Computed values

Ta₂NbN₃ (space group Pmc2₁), biaxially strained by +1.5% in the (100) plane by PBE → electronic DOS in a window of about ±0.4 eV centered on the Fermi energy 0.127 states/eV per atom, energy relative to the unstrained structure 10.06 meV per atom, ⟨σ_∥⟩ (tension positive) 9.293 GPa